r²SCAN gives RuMg (No. 221) a cohesive energy of 3.75 eV per atom. r2SCAN+rVV10 gives Ni2KF6 (No. 162) a cohesive energy of 4.12 eV per atom. r²SCAN gives Ir2CoTa (No. 123) a cohesive energy of 7.25 eV per atom. r2SCAN+rVV10 predicts that MoTa4CN4 (No. 38) has a cohesive energy of 7.78 eV per atom and a DOS(EF) of 0.04 per eV per atom. r²SCAN predicts that TcO(SO4)·H2O (No. 2) has a cohesive energy of 4.42 eV per atom. r2SCAN+rVV10 gives HgAgSI (No. 19) a cohesive energy of 2.36 eV per atom. r2SCAN+rVV10 predicts that Cd3Mg2S5 (No. 160) has a cohesive energy of 3.41 eV per atom. r2SCAN+rVV10 predicts that MnO2H (No. 31) has a cohesive energy of 4.62 eV per atom.